Computed values

r2SCAN shifted to the HSE06 gap gives rhombohedral BiScO3 (R3m, No. 160) an ordinary-ray index of refraction at a wavelength of 589 nm of 2.24 and a refractive index along the c axis at 589 nm of 2.20.

r2SCAN gives Li2AgPS4 (Pmn21) an electron effective mass me* along the a direction of 0.52 m0, an effective electron mass in the c direction of 1.2 m0 and an electron m* (∥ b) of 4.8 m0.

r2SCAN predicts that tetragonal MgCuAu2 (P4/mmm, No. 123) has a first-neighbor distance r(Cu–Au) of 2.71 Å and a first-neighbor distance r(Mg–Au) of 2.79 Å.

r2SCAN+rVV10 predicts that monoclinic Mg4GeSe6 (Cc, No. 9) has an E_hull of 49 meV/atom, a cohesive energy per atom of 3.62 eV/atom and a calculated density of 3.87 g/cm³.